Task: estimate the RPBE result for N diffusion along the symmetrical [1-10] tilt boundary (Σ = 3, (112) boundary plane) in face-centred cubic Cu (remark: the same calculation in r2SCAN missed its lab check).
Answer: E_seg relative to the most stable bulk Cu site (negative = bound) -0.29 eV